DFT-r2SCAN run on KCaGd3Y2O5Cl6 (space group P31m) finished: shear modulus of elasticity = 16 GPa, Young's modulus = 41 GPa
DFT-r2SCAN run on Y6Al2O (space group Fm-3m, cubic) finished: shear modulus of elasticity = 36 GPa, Young's modulus = 92 GPa
r2SCAN+rVV10 run on CsRbKAuPb3Sn (space group P21/m, monoclinic) finished: shear modulus of elasticity = 9 GPa, Young's modulus = 22 GPa
DFT-r2SCAN run on Ti2Ta4Cr11Si (space group P-3m1, trigonal) finished: shear modulus of elasticity = 104 GPa, Young's modulus = 274 GPa
DFT-r2SCAN run on Mn3Co3Si2 (space group Pn-3m, cubic) finished: shear modulus of elasticity = 125 GPa, Young's modulus = 309 GPa
DFT-r2SCAN run on Sr3ScAs3 (space group Pnma, orthorhombic) finished: shear modulus of elasticity = 23.5 GPa, Young's modulus = 59.2 GPa
DFT-r2SCAN run on Ca2MgI6 (space group P-31m) finished: shear modulus of elasticity = 12 GPa, Young's modulus = 32 GPa
DFT-r2SCAN run on MoB2O6 (space group Pmn21) finished: shear modulus of elasticity = 15 GPa, Young's modulus = 34 GPa